HISS gives the (100) surface of FrAgF5 in C2/m (4.4 Å film) (remark: doubtful: it includes the strain energy of another functional's geometry) a surface energy of 0.06 J/m².

LDA predicts that In2 Mg3 Ni2(10-11) in R-3m, no. 166 (slab thickness = 11.5 Å) (remark: doubtful: it includes the strain energy of another functional's geometry) has a surface energy of 1.10 J/m².

PET-OMAD-S (machine-learned potential) gives Ag1 La1 Zn2 in Pnma, no. 62 a formation energy of -0.31 eV per atom.

HISS gives Mn replacing Co (Mn_Co) in Co1 Ni1 Si3 Ta1 in R3m, no. 160 (1 out of 4) a density of states within about 0.4 eV of the Fermi level of 0.159 states/eV per atom.

HSE12 gives a neutral Ni vacancy (site 1 of 3) in TaRhNi2 in Amm2 (32-atom cell) a density of states within about 0.4 eV of the Fermi level of 0.225 states/eV per atom.

LDA gives a (001)-oriented film of Rh3 Ti2 (about 8 Å thick, with cobalt in place of the outermost rhodium) a magnetic moment of 0.00 μB per atom.

r2SCAN gives a (10-10)-oriented film of Ru1 Si1 Zn2 (around 10 Å in thickness, indices relative to the ordered structure's axes, outermost Ru exchanged for Co) (remark: doubtful) a density of states within about 0.2 eV of the Fermi level of 0.396 states/eV per atom.

BEEF-vdW predicts that a sheet of Sb3Se4 in C2/m (2 layers) has a work function of 4.88 eV.

HSE06 predicts that Ga2 Ni8 Sb1(0 0 1) in C2/m, no. 12 (slab thickness = 10.9 Å) has a work function of 4.45 eV.

HSE06 predicts that a (1 0 0) slab of PbS2 (lead disulfide) in Pnnm, no. 58 (slab thickness = 10.8 Å) has a calculated band gap of 1.21 eV.

HSE06 gives a neutral vacant S site (Va_S) in In1 Pb1 Rh3 S2 in R-3m, no. 166 (calculated in a cell of 28 atoms) a density of states within about 0.4 eV of the Fermi level of 0.242 states/eV per atom.

HISS predicts that Eu1 K1 O3 Pd1(1 0 0) in C2/m, no. 12 (slab thickness = 6.3 Å) has a largest spin moment on one atom of 5.978 μB.